DFT results

HSE06@PBE predicts that a 2D slab of HfSSe (space group P3m1) (1 layer) has an IP of 6.2 eV. rev-vdW-DF2 gives MoWSeTe3 (space group Pmm2) a mixing energy relative to Mo2SeTe3 and W2SeTe3 in the Pmm2 structure of -3.340 meV/atom. PBE+D3(BJ) predicts that a 2D slab of MoSeTe (space group P63mc) (3 layers) (remark: doubtful) has an electron affinity χ of 3.4 eV. MACE-MPA-0 (machine-learned potential) gives PtNi6 (space group C2/m) a compression modulus of 217 GPa. PBE+D3(BJ) gives ordered PtS1.5Te0.5 (space group P3m1) a DOS within ~0.4 eV of E_F of 0.252 states/eV per atom. GGA-PBEsol predicts that a neutral vacant B site in HfTiBN (space group R3m) (28-atom cell) has a mean outward relaxation of the nearest neighbours around the defect of 0.069 angstrom and a largest host-atom relaxation distance of 0.106 angstrom. GGA-PBE gives substitutional O on the N site (next to 1 P) in TiPN3 (space group Amm2) (1 in 18) a substitution energy E_sub of -2.9 eV. rev-vdW-DF2 gives a 2D slab of InI (space group Cmcm) (2 layers) a mean nearest-neighbour (NN) spacing of 3.237 angstrom, a thickness d from the bottommost to the topmost atom of 10.07 angstrom and a mean layer spacing of 6.353 angstrom.